- HfZr3SiN2 (C2): DFT (PBEsol) mean density of states in a window of roughly ±0.4 eV centred on E_F 0.528 states/eV per atom
- Mg14GaSn (P-6m2), neutral Mg interstitial, 32-atom cell: DFT (PBEsol) mean density of states in a window of roughly ±0.4 eV centred on E_F 0.402 states/eV per atom
- Ca₂Cu₄GeAs₃ (C222): DFT (PBEsol) mean density of states in a window of roughly ±0.4 eV centred on E_F 0.274 states/eV per atom
- Sc₂C (P3̄m1), silver substitutional on scandium, 1/18 substitution: rev-vdW-DF2 mean density of states in a window of roughly ±0.4 eV centred on E_F 0.751 states/eV per atom
- Sr₅Ge₂Si (I4/mcm), lead substitutional on silicon, 1/4 substitution: DFT (PBEsol) (remark: doubtful: it relaxed to a cell whose proportions differ from the given one's by over 8%) mean density of states in a window of roughly ±0.4 eV centred on E_F 0.506 states/eV per atom
- Fe₃Co₇Pd₂ (Pmmm): DFT (r2SCAN) mean density of states in a window of roughly ±0.4 eV centred on E_F 0.725 states/eV per atom, spin polarisation in the vicinity of the Fermi level -63.87 %, largest atomic spin magnetic moment 3.068 μB
- Zr₄GaN₃ (P6₃/mmc), neutral vacancy on the zirconium sublattice (3-fold site), supercell of 48 atoms: r2SCAN+rVV10 mean density of states in a window of roughly ±0.4 eV centred on E_F 0.300 states/eV per atom
- SrInBi₂ (P4/mmm), neutral strontium-on-indium antisite defect, supercell of 32 atoms: DFT (r2SCAN) mean density of states in a window of roughly ±0.4 eV centred on E_F 0.427 states/eV per atom
- Zr₂FePd₉ (P4/mmm), neutral carbon interstitial defect, supercell of 24 atoms: DFT (r2SCAN) (remark: doubtful: the average over energy may be far from the value at the Fermi level itself, and can even change the other way) mean density of states in a window of roughly ±0.4 eV centred on E_F 0.324 states/eV per atom
- FeCoGaSi (F4̄3m), neutral vacancy on the gallium sublattice, supercell of 32 atoms: DFT (PBEsol) mean density of states in a window of roughly ±0.4 eV centred on E_F 0.424 states/eV per atom
- BaRhCu₂ (R3m), neutral rhodium-on-copper antisite defect (site 2 of 2), supercell of 32 atoms: hybrid DFT (HSE06) (remark: doubtful: the average over energy may be far from the value at the Fermi level itself, and can even change the other way) mean density of states in a window of roughly ±0.4 eV centred on E_F 0.381 states/eV per atom
- CaPtGeSi2 (I4mm), Zn substituting for Ge, 1 in 9: DFT (PBEsol) mean density of states in a window of roughly ±0.4 eV centred on E_F 0.287 states/eV per atom
- LiW₁₅ (R3̄m), pair in the close arrangement: r2SCAN+SOC mean density of states in a window of roughly ±0.4 eV centred on E_F 0.418 states/eV per atom
- LaPt₆Sb (P4/mmm): MS1 mean density of states in a window of roughly ±0.4 eV centred on E_F 0.453 states/eV per atom
- TiNb2Ru6Al3 (C2/m): DFT (PBEsol) mean density of states in a window of roughly ±0.4 eV centred on E_F 0.475 states/eV per atom
- Cr₂Co (I4/mmm): DFT (LDA) mean density of states in a window of roughly ±0.4 eV centred on E_F 1.003 states/eV per atom
- full-Heusler FeCo₂Ge, gallium substitutional on germanium, 1/8 substitution: DFT (r2SCAN) mean density of states in a window of roughly ±0.4 eV centred on E_F 0.203 states/eV per atom, spin polarisation in the vicinity of the Fermi level 51.96 %, net spin magnetisation per cell 47 μB, largest atomic spin magnetic moment 3.120 μB
- Ta₃PbS₆ (P6₃/mcm): GAM mean density of states in a window of roughly ±0.4 eV centred on E_F 0.316 states/eV per atom
- Ta₃Pd₇Au₂ (I4/mmm): hybrid DFT (HSE06) mean density of states in a window of roughly ±0.4 eV centred on E_F 0.365 states/eV per atom
- Y6BiAs2S3 (P-1), neutral S vacancy (site 2 of 2), 36-atom cell: vdW-DF3-opt1 mean density of states in a window of roughly ±0.4 eV centred on E_F 0.369 states/eV per atom
- Y₃PtGa₃ (P1̄), zinc substitutional on gallium (next to 1 Ga and 3 Pt), 1/12 substitution: DFT (r2SCAN) mean density of states in a window of roughly ±0.4 eV centred on E_F 0.604 states/eV per atom
- U₄Te₃O₄ (I4/mmm): PBEsol+SOC (remark: doubtful) mean density of states in a window of roughly ±0.4 eV centred on E_F 1.753 states/eV per atom
- SrAs (P-6m2), neutral He interstitial, 32-atom cell: DFT (PBEsol) mean density of states in a window of roughly ±0.4 eV centred on E_F 0.122 states/eV per atom
- Sc₂Ag₃ (I4/mmm): hybrid DFT (HSE06) mean density of states in a window of roughly ±0.4 eV centred on E_F 0.477 states/eV per atom
- FeB-type ZrGe, arsenic substitutional on germanium, 1/16 substitution: hybrid DFT (HSE06) mean density of states in a window of roughly ±0.4 eV centred on E_F 0.257 states/eV per atom
- YPtSi (Pnma), neutral yttrium self-interstitial, supercell of 24 atoms: DFT (PBEsol) mean density of states in a window of roughly ±0.4 eV centred on E_F 0.403 states/eV per atom
- Ru4IrNi2 (P3m1): hybrid DFT (HSE06) mean density of states in a window of roughly ±0.4 eV centred on E_F 0.692 states/eV per atom, G_H 143.9 GPa, isotropic Young's modulus in the Voigt–Reuss–Hill (VRH) scheme 374.9 GPa, C11 555.1 GPa, C12 217.4 GPa, C13 182.2 GPa
- Fr₂AlSb₂ (C2/c): DFT (PBEsol) (remark: doubtful: it relaxed to a cell whose proportions differ from the given one's by over 8%) mean density of states in a window of roughly ±0.4 eV centred on E_F 0.760 states/eV per atom
- LaScI2Br2 (Pm): DFT (LDA) mean density of states in a window of roughly ±0.4 eV centred on E_F 0.735 states/eV per atom
- ScZrRuGa (P4mm), neutral Ru vacancy, 32-atom cell: hybrid DFT (HSE06) mean density of states in a window of roughly ±0.4 eV centred on E_F 0.252 states/eV per atom
- rocksalt CdTe (Fm3̄m): PBEsol+SOC mean density of states in a window of roughly ±0.4 eV centred on E_F 0.457 states/eV per atom
- Pt₂Sn₃ (P6₃/mmc): DFT (PBEsol) mean density of states in a window of roughly ±0.4 eV centred on E_F 0.332 states/eV per atom